| compound | system | theory | remark | result |
|---|---|---|---|---|
| 3C-SiC (F-43m) with Sb on 0.926% of the Si sites (4.5×10²⁰ cm⁻³) | periodic array of neutral dopants, at the undoped r2SCAN lattice, no spin-orbit coupling | TASK on r2SCAN geometries | not checked against measurements | band velocity at the Fermi surface normalized to the undoped band's (corrected for the dopant array's band folding) 1; spectral weight retained by the unfolded band at EF 99 %; site-projected band weight on Sb (Fermi surface) 3.2 %; wavefunction weight of the undoped band on the replaced atom at kF 0.6 % |
| Ge-doped Si (Fd-3m, 9.2×10²⁰ cm⁻³, 1.85 at.% substitutional Ge) | periodic array of neutral dopants, at the undoped r2SCAN lattice, no spin-orbit coupling | HSE06 on r2SCAN geometries | not checked against measurements | conduction electron group velocity as a fraction of the undoped band's at the filling level for one electron per dopant atom, corrected for folding by the dopant superlattice 1; spectral weight of the unfolded conduction band at the level corresponding to one electron per dopant 100 %; contribution of germanium orbitals to the conduction band at the hypothetical Fermi surface for one electron per dopant 2.1 %; conduction-band character from the original atom on the dopant site before substitution, at the one-electron-per-dopant Fermi level 1.9 % |
| β-Ga2O3 (C2/m) with Br on 5.56% of the O sites (3.2×10²¹ cm⁻³) | periodic array of neutral dopants, site beside 3 Ga (1 of them tetrahedral), at the undoped r2SCAN lattice, no spin-orbit coupling | HSE06 on r2SCAN geometries | not checked against measurements; forms that distort the whole host were lower | band velocity at the Fermi surface normalized to the undoped band's (corrected for the dopant array's band folding) 0.95; spectral weight retained by the unfolded band at EF 75 %; site-projected band weight on Br (Fermi surface) 2.2 %; wavefunction weight of the undoped band on the replaced atom at kF 3.2 % |
| F-doped InGaZnO4 (R3m, 6.25% of O sites substituted, 3.1×10²¹ cm⁻³) | crystal with Ga and Zn in separate layers, periodic array of neutral dopants, site beside 1 Ga and 3 Zn, at the undoped r2SCAN lattice, site symmetry 3m, no spin-orbit coupling | HSE06 on r2SCAN geometries | not checked against measurements; another form is close in energy, and other methods may prefer it | band velocity at the Fermi surface normalized to the undoped band's (corrected for the dopant array's band folding) 1.04; spectral weight retained by the unfolded band at EF 97 %; site-projected band weight on F (Fermi surface) 1.3 %; wavefunction weight of the undoped band on the replaced atom at kF 2.5 % |
| Sn-doped InGaZnO4 (R3m, 6.25% of Ga sites, 7.7×10²⁰ cm⁻³) | crystal with Ga and Zn in separate layers, periodic array of neutral dopants, at the undoped r2SCAN lattice, no spin-orbit coupling | TASK on r2SCAN geometries | not checked against measurements | band velocity at the Fermi surface normalized to the undoped band's (corrected for the dopant array's band folding) 1; spectral weight retained by the unfolded band at EF 87 %; site-projected band weight on Sn (Fermi surface) 7.4 %; wavefunction weight of the undoped band on the replaced atom at kF 1.1 % |
| Si (Fd-3m) with B on 3.12% of the Si sites (1.5×10²¹ cm⁻³) | periodic array of neutral dopants, at the undoped r2SCAN lattice, no spin-orbit coupling | LAK on r2SCAN geometries | not checked against measurements | band velocity at the Fermi surface normalized to the undoped band's (corrected for the dopant array's band folding) 1; spectral weight retained by the unfolded band at EF 99 %; site-projected band weight on B (Fermi surface) 4.2 %; wavefunction weight of the undoped band on the replaced atom at kF 3.1 % |
| GaAs:Te (F-43m, N_Te = 3.4×10²⁰ cm⁻³, 1.56% of As sites) | periodic array of neutral dopants, at the undoped r2SCAN lattice, no spin-orbit coupling | LAK on r2SCAN geometries | not checked against measurements | band velocity at the Fermi surface normalized to the undoped band's (corrected for the dopant array's band folding) 1; spectral weight retained by the unfolded band at EF 99 %; site-projected band weight on Te (Fermi surface) 1.3 %; wavefunction weight of the undoped band on the replaced atom at kF 0.6 % |
| Cl-substituted β-Ga2O3 (C2/m, Cl on O sites, Cl/(Cl+O) = 2.78 at.%, 1.6×10²¹ cm⁻³) | periodic array of neutral dopants, site beside 3 Ga (1 of them tetrahedral), at the undoped r2SCAN lattice, site symmetry m, no spin-orbit coupling | r²SCAN | not checked against measurements | band velocity at the Fermi surface normalized to the undoped band's (corrected for the dopant array's band folding) 0.99; spectral weight retained by the unfolded band at EF 96 %; site-projected band weight on Cl (Fermi surface) 1.5 %; wavefunction weight of the undoped band on the replaced atom at kF 1.5 % |
| Ge (Fd-3m) with C on 1.85% of the Ge sites (8.1×10²⁰ cm⁻³) | periodic array of neutral dopants, at the undoped r2SCAN lattice, no spin-orbit coupling, conduction band edge taken at L | r²SCAN | not checked against measurements; the doped cell is a semimetal | conduction electron group velocity as a fraction of the undoped band's at the filling level for one electron per dopant atom, corrected for folding by the dopant superlattice 0.90; spectral weight of the unfolded conduction band at the level corresponding to one electron per dopant 79 %; contribution of carbon orbitals to the conduction band at the hypothetical Fermi surface for one electron per dopant 4.7 %; conduction-band character from the original atom on the dopant site before substitution, at the one-electron-per-dopant Fermi level 1.9 % |
| InAs:S (F-43m, N_S = 6.6×10²⁰ cm⁻³, 3.7% of As sites) | periodic array of neutral dopants, at the undoped r2SCAN+rVV10 lattice, no spin-orbit coupling | TASK on r2SCAN geometries | not checked against measurements | band velocity at the Fermi surface normalized to the undoped band's (corrected for the dopant array's band folding) 0.97; spectral weight retained by the unfolded band at EF 91 %; site-projected band weight on S (Fermi surface) 2.9 %; wavefunction weight of the undoped band on the replaced atom at kF 1.6 % |
| Ga-site-doped GaN (P63mc, [Sn]/([Sn]+[Ga]) = 2.78%, N_Sn = 1.2×10²¹ cm⁻³) | periodic array of neutral dopants, at the undoped r2SCAN lattice, no spin-orbit coupling | TASK on r2SCAN geometries | not checked against measurements | band velocity at the Fermi surface normalized to the undoped band's (corrected for the dopant array's band folding) 0.90; spectral weight retained by the unfolded band at EF 72 %; site-projected band weight on Sn (Fermi surface) 10 %; wavefunction weight of the undoped band on the replaced atom at kF 1.0 % |
| SiGe (F-43m) with a substitutional aluminum concentration of 1.5×10²¹ cm⁻³ (6.25% of the germanium sublattice) | ordered alloy, periodic array of neutral dopants, at the undoped r2SCAN lattice, no spin-orbit coupling | HSE06 on r2SCAN geometries | not checked against measurements | band velocity at the Fermi surface normalized to the undoped band's (corrected for the dopant array's band folding) 0.99; spectral weight retained by the unfolded band at EF 86 %; site-projected band weight on Al (Fermi surface) 4.7 %; wavefunction weight of the undoped band on the replaced atom at kF 3.7 % |
| SiGe:Sb (F-43m, N_Sb = 3.7×10²⁰ cm⁻³, 1.56% of Ge sites) | ordered alloy, periodic array of neutral dopants, at the undoped r2SCAN lattice, no spin-orbit coupling | LAK on r2SCAN geometries | not checked against measurements | band velocity at the Fermi surface normalized to the undoped band's (corrected for the dopant array's band folding) 1; spectral weight retained by the unfolded band at EF 96 %; site-projected band weight on Sb (Fermi surface) 3.6 %; wavefunction weight of the undoped band on the replaced atom at kF 0.8 % |
| vanadium-doped 2H-MoSe2 (P63/mmc) at a doping level of 5.0×10²⁰ atoms/cm³ (3.12% Mo-site substitution) | bulk layered crystal, periodic array of neutral dopants, at the undoped r2SCAN+rVV10 lattice, no spin-orbit coupling | LAK on r2SCAN+rVV10 geometries | not checked against measurements | band velocity at the Fermi surface normalized to the undoped band's (corrected for the dopant array's band folding) 0.95; spectral weight retained by the unfolded band at EF 73 %; site-projected band weight on V (Fermi surface) 11 %; wavefunction weight of the undoped band on the replaced atom at kF 2.2 % |
| P-substituted 4H-SiC (P63mc, 2.78% of C atoms replaced, dopant density 1.3×10²¹ cm⁻³) | periodic array of neutral dopants, site beside 4 Si (hexagonal), at the undoped r2SCAN lattice, site symmetry 3m, no spin-orbit coupling | HSE06 on r2SCAN geometries | not checked against measurements; another form is close in energy, and other methods may prefer it | band velocity at the Fermi surface normalized to the undoped band's (corrected for the dopant array's band folding) 1; spectral weight retained by the unfolded band at EF 93 %; site-projected band weight on P (Fermi surface) 3.3 %; wavefunction weight of the undoped band on the replaced atom at kF 0.7 % |
| InP:Te (F-43m, N_Te = 6.1×10²⁰ cm⁻³, 3.12% of P sites) | periodic array of neutral dopants, at the undoped r2SCAN+rVV10 lattice, no spin-orbit coupling | HSE06 on r2SCAN geometries | not checked against measurements | band velocity at the Fermi surface normalized to the undoped band's (corrected for the dopant array's band folding) 1.01; spectral weight retained by the unfolded band at EF 99 %; site-projected band weight on Te (Fermi surface) 1.9 %; wavefunction weight of the undoped band on the replaced atom at kF 1.3 % |
| P-doped Si3Ge (P-4m2) with 12.5% of the Ge sites substituted (1.5×10²¹ cm⁻³) | ordered alloy, periodic array of neutral dopants, at the undoped r2SCAN lattice, no spin-orbit coupling | LAK on r2SCAN geometries | not checked against measurements | band velocity at the Fermi surface normalized to the undoped band's (corrected for the dopant array's band folding) 0.98; spectral weight retained by the unfolded band at EF 94 %; site-projected band weight on P (Fermi surface) 8.4 %; wavefunction weight of the undoped band on the replaced atom at kF 4.4 % |
| SiGe:B (F-43m, N_B = 3.7×10²⁰ cm⁻³, 1.56% of Ge sites) | ordered alloy, periodic array of neutral dopants, at the undoped r2SCAN lattice, no spin-orbit coupling | r²SCAN | not checked against measurements | band velocity at the Fermi surface normalized to the undoped band's (corrected for the dopant array's band folding) 0.99; spectral weight retained by the unfolded band at EF 99 %; site-projected band weight on B (Fermi surface) 0.9 %; wavefunction weight of the undoped band on the replaced atom at kF 0.9 % |
| Si3Ge (P-4m2) with In on 1.04% of the Si sites (3.8×10²⁰ cm⁻³) | ordered alloy, periodic array of neutral dopants, site beside 2 Si and 2 Ge, at the undoped r2SCAN lattice, site symmetry mm2, no spin-orbit coupling | r²SCAN | not checked against measurements; another form is close in energy, and other methods may prefer it | band velocity at the Fermi surface normalized to the undoped band's (corrected for the dopant array's band folding) 0.92; spectral weight retained by the unfolded band at EF 74 %; site-projected band weight on In (Fermi surface) 7.1 %; wavefunction weight of the undoped band on the replaced atom at kF 0.7 % |
| Zn-site-doped ZnO (P63mc, [Lu]/([Lu]+[Zn]) = 2.78%, N_Lu = 1.2×10²¹ cm⁻³) | periodic array of neutral dopants, at the undoped r2SCAN lattice, no spin-orbit coupling | LAK on r2SCAN geometries | not checked against measurements | band velocity at the Fermi surface normalized to the undoped band's (corrected for the dopant array's band folding) 1; spectral weight retained by the unfolded band at EF 99 %; site-projected band weight on Lu (Fermi surface) 1.5 %; wavefunction weight of the undoped band on the replaced atom at kF 1.2 % |
| Ta-doped InGaZnO4 (R3m, 25% of In sites substituted, 3.1×10²¹ cm⁻³) | crystal with Ga and Zn in separate layers, periodic array of neutral dopants, at the undoped r2SCAN lattice, no spin-orbit coupling | HSE06 on r2SCAN geometries | not checked against measurements | band velocity at the Fermi surface normalized to the undoped band's (corrected for the dopant array's band folding) 0.86; spectral weight retained by the unfolded band at EF 80 %; site-projected band weight on Ta (Fermi surface) 11 %; wavefunction weight of the undoped band on the replaced atom at kF 5.7 % |
| Al-doped InGaZnO4 (R3m, 11.1% of Zn sites substituted, 1.4×10²¹ cm⁻³) | crystal with Ga and Zn in separate layers, periodic array of neutral dopants, at the undoped r2SCAN lattice, no spin-orbit coupling | HSE06 on r2SCAN geometries | not checked against measurements | band velocity at the Fermi surface normalized to the undoped band's (corrected for the dopant array's band folding) 1.02; spectral weight retained by the unfolded band at EF 99 %; site-projected band weight on Al (Fermi surface) 0.4 %; wavefunction weight of the undoped band on the replaced atom at kF 0.9 % |
| SnO2 (P42/mnm) with Hf on 6.25% of the Sn sites (1.7×10²¹ cm⁻³) | periodic array of neutral dopants, at the undoped r2SCAN lattice, no spin-orbit coupling | TASK on r2SCAN geometries | not checked against measurements | conduction electron group velocity as a fraction of the undoped band's at the filling level for one electron per dopant atom, corrected for folding by the dopant superlattice 0.97; spectral weight of the unfolded conduction band at the level corresponding to one electron per dopant 94 %; contribution of hafnium orbitals to the conduction band at the hypothetical Fermi surface for one electron per dopant 0.9 %; conduction-band character from the original atom on the dopant site before substitution, at the one-electron-per-dopant Fermi level 3.3 % |
| 3C-SiC (space group F-43m) doped with 1.8×10²¹ cm⁻³ As occupying 3.7% of the C sites | periodic array of neutral dopants, at the undoped r2SCAN lattice, no spin-orbit coupling | TASK on r2SCAN geometries | not checked against measurements | band velocity at the Fermi surface normalized to the undoped band's (corrected for the dopant array's band folding) 1; spectral weight retained by the unfolded band at EF 91 %; site-projected band weight on As (Fermi surface) 3.1 %; wavefunction weight of the undoped band on the replaced atom at kF 1.1 % |